Calculated properties

In-Ga-Zn oxide (amorphous, 1:3:2 metal atomic ratio), Zn atom (with a share of the trapped electrons; neighbours O at 1.98, 2.02 and 2.10 Å; nearest metal Ga at 2.47 Å; 1.61 Å from the defect) at an O vacancy with one H 3.9 Å away (charge -1; as H on metal; the missing O was bonded to 1 Ga and 3 Zn; the metals nearest to the vacant site are Ga at 1.6 Å, Zn at 1.6 Å, Ga at 2.0 Å, Ga at 3.2 Å and Ga at 3.3 Å)
functional: LAK ΔSCF on r²SCAN geometries
remark: not checked against measurements; a learned potential made the glass; it may ionize in a larger cell; metals trap two of the electrons, and in HSE06 such forms are almost never as stable as charge +1; without the cell's charged background, about 0.2 eV higher per unit of positive charge
Zn 2p BE shift vs. mean Zn BE of the defect-free film: -0.61 eV

interstitial In in amorphous HfO₂, charge state +1, ground-state site in each structural model, averaged over models
functional: r2SCAN
remark: this method missed its lab check; a learned potential made the glass
minimum interatomic distance to In: 2.17 Å

Ge(100)-p(2×2) (clean, buckled dimers), Hf atom (bonded to 3 N and 5 C, and to Ge of the surface) of intact adsorbed HfCp(NMe2)3, adsorbed at a surface density of 0.78 × 10¹⁴ per cm²
functional: r²SCAN ΔSCF on r²SCAN+rVV10 geometries
remark: not checked against measurements; partly dissociated, with a bond stretched by over 18%; less sure for a transition metal in a compound
initial-state part of the Hf 4f7/2 shift (relative to Hf bonded to 3 N and 5 C in gaseous HfCp(NMe2)3): 2.89 eV

bixbyite indium sesquioxide, Sn atom occupying an In lattice site complexed with an In-site vacancy (Sn_In–V_In), 6-fold O-coordinated In site (mean distance 2.18 Å) and 6-fold O-coordinated In site (mean distance 2.19 Å), total magnetic moment 1 μB for q = +1 and 0 μB for q = 0
functional: DD-r²SCAN
remark: one charge is never the lowest (negative U)
mass-weighted structural difference ΔQ = (Σ m_i ΔR_i²)^½ between charge states +1 and 0: 3.42 amu^½ Å
max. atomic displacement, +1/0: 0.13 Å